{"compound": "baddeleyite (zirconia)", "system": "nitrogen–lanthanum complex (NO–LaZr), charge +1, spin 1/2, on the O site with 3 Zr at a mean 2.09 Å, about C1 symmetry, nucleus: Zr with 6 O at 2.06 to 2.29 Å and 1 N at 2.31 Å, 2.31 Å from the atom with the most spin", "method": "HSE06", "remark": "the isotropic part is numerically unsure by about 3 MHz; the isotropic part lacks core polarization", "principal ⁹¹Zr hyperfine value (smallest in size) [MHz]": 9.14, "principal ⁹¹Zr hyperfine value (middle in size) [MHz]": 9.24, "principal ⁹¹Zr hyperfine value (largest in size) [MHz]": 11.2}